First-principles data

Crystal, Functional, Minimum adsorbate–surface C–Ni distance [angstrom], Maximum C–C bond distance in the adsorbate [angstrom], "r_max(C–N), adsorbate-internal bonds [angstrom]"
CH₃CH(C)NCHC/Ni(111) adsorption system, rev-vdW-DF2, 1.84, 1.54, 1.46